First-principles data

compound  space group  functional  remark  alloy formation enthalpy from the P-62m parent compounds YAgMg and YAuMg [meV atom⁻¹]
Y3AgAu2Mg3  Amm2, #38  r2SCAN meta-GGA  doubtful: the cell and its end members may not have kept one structure  -1.233